First-principles data

- In2S3 (R-3c), (01-12) surface, ending in S over In: DFT-r2SCAN surface energy σ 0.47 J/m2
- HfCuGe2 (P4/nmm), (001) surface, ending in half a plane of Ge over Hf: DFT-r2SCAN surface energy σ 1.52 J/m2